First-principles data

formula; symmetry; case; method; remark; result
zinc-blende SiGe; -; F_{i}–v_{Ge} center, an ordered alloy, charge -2, spin 1/2, about Cs symmetry, nucleus: F with 1 Si at 1.62 Å, part of the defect, 2.77 Å from the atom with the most spin; DD-PBE0 on HSE06 geometries; -; site spin magnetisation (Voronoi-cell integration) 0.021 electrons
monoclinic HfO2; P2_1/c; Ti_{Hf}, charge +1, spin 1/2, about C1 symmetry, nucleus: Ti with 7 O at 1.88 to 2.24 Å, part of the defect, 2.07 Å from the atom with the most spin; r2SCAN on HSE06 geometries; -; site spin magnetisation (Voronoi-cell integration) -0.034 electrons
diamond cubic Si; -; W_{i}, charge +1, spin 1/2, about C3v symmetry, nucleus: Si with 4 Si at 2.34 to 2.35 Å, 4.84 Å from the atom with the most spin; PBEsol on HSE06 geometries; sensitive to the k-mesh; site spin magnetisation (Voronoi-cell integration) 0.030 electrons
β-Si3N4; -; v_{N}–Ti_{Si} center, charge -2, spin 1/2, on the N site with 3 Si at a mean 1.74 Å, about Cs symmetry, nucleus: Si with 4 N at 1.67 to 1.75 Å, 2.99 Å from the atom with the most spin, mean of 2 alike; r2SCAN on HSE06 geometries; -; site spin magnetisation (Voronoi-cell integration) 0.003 electrons
monoclinic ZrO2; P21/c; N on O's site next to a vacancy of O, charge 0, spin 1/2, on the O site with 4 Zr at a mean 2.21 Å and the O site with 3 Zr at a mean 2.09 Å, about C1 symmetry, nucleus: Zr with 6 O at 2.08 to 2.28 Å and 1 N at 2.21 Å, 6.23 Å from the atom with the most spin; DD-PBE0 on HSE06 geometries; -; site spin magnetisation (Voronoi-cell integration) 0.009 electrons
alpha-quartz SiO2; P3221; Ir on Si's site, charge 0, spin 3/2, about C1 symmetry, nucleus: Ir with 4 O at 1.84 to 1.86 Å, part of the defect and with the most spin; DD-PBE0 on HSE06 geometries; -; site spin magnetisation (Voronoi-cell integration) 2.006 electrons
hexagonal La2O3; -; O_{i}, charge +1, spin 1/2, about Ci symmetry, nucleus: La with 7 O at 2.36 to 2.73 Å, 4.73 Å from the atom with the most spin, mean of 2 alike; DD-PBE0 on HSE06 geometries; this charge is never the stable one; site spin magnetisation (Voronoi-cell integration) 0.000 electrons
monoclinic HfZrO4; Pc; Cu_{Hf}, polar orthorhombic phase, Hf and Zr in alternate (001) planes, charge 0, spin 3/2, about C1 symmetry, nucleus: Hf with 7 O at 2.01 to 2.36 Å, 4.01 Å from the atom with the most spin; DD-PBE0 on HSE06 geometries; a lower, rearranged state exists; site spin magnetisation (Voronoi-cell integration) -0.009 electrons
4H-SiC; -; Si_{C}, 4H polytype, charge +1, spin 1/2, on the quasi-cubic site of C, about C1 symmetry, nucleus: Si with 4 C at 1.88 to 1.91 Å, 4.8 Å from the atom with the most spin; DFT-HSE06; -; "site spin magnetisation (Voronoi-cell integration) 0.016 electrons; s-projected spin magnetization within the atom's PAW sphere -0.001 electrons; p contribution to the site's PAW-sphere spin magnetisation 0.009 electrons; integrated d spin density inside the atomic PAW sphere 0.007 electrons"
zinc-blende GaAs; F-43m; As on Ga's site, charge +1, spin 1/2, about Td symmetry, nucleus: Ga with 4 As at 2.45 to 2.46 Å, 6.13 Å from the atom with the most spin, mean of 12 alike; DFT-HSE06; -; "site spin magnetisation (Voronoi-cell integration) 0.004 electrons; s-projected spin magnetization within the atom's PAW sphere 0.002 electrons; p contribution to the site's PAW-sphere spin magnetisation 0.003 electrons"
wurtzite AlN; P63mc; interstitial C, charge +1, spin 1/2, about Cs symmetry, nucleus: Al with 4 N at 1.86 to 1.90 Å, 4.46 Å from the atom with the most spin, mean of 2 alike; DD-PBE0 on HSE06 geometries; -; site spin magnetisation (Voronoi-cell integration) 0.002 electrons
beta-Ga2O3; C2/m; F on O's site next to a vacancy of Ga, charge 0, spin 1, on the Ga site with 4 O at a mean 1.84 Å and the O site with 3 Ga at a mean 1.91 Å, about C1 symmetry, nucleus: F with 2 Ga at 1.95 to 1.97 Å, part of the defect, 6.33 Å from the atom with the most spin; PBEsol on HSE06 geometries; -; site spin magnetisation (Voronoi-cell integration) 0.001 electrons
rutile SnO2; P4_2/mnm; N_{O}, charge +2, spin 1/2, about C1 symmetry, nucleus: Sn with 6 O at 2.04 to 2.09 Å, 4.31 Å from the atom with the most spin; r2SCAN on HSE06 geometries; this charge is never the stable one; site spin magnetisation (Voronoi-cell integration) 0.000 electrons
alpha-Al2O3; -; Si_{Al}, charge 0, spin 1/2, about C3 symmetry, nucleus: Si with 3 O at 1.73 Å, part of the defect and with the most spin; PBEsol on HSE06 geometries; this charge is never the stable one; site spin magnetisation (Voronoi-cell integration) 0.459 electrons